Calculated properties

| Formula | Space group | Theory | Result |
|---|---|---|---|
| Ce2NiPuS5 | Cmc2_1 | r²SCAN | saturation magnetization 0.36 T; spin polarization at E_F 100 % |
| RaLaCo2O5 | C2/m | r²SCAN+U | saturation magnetization 0.092 T |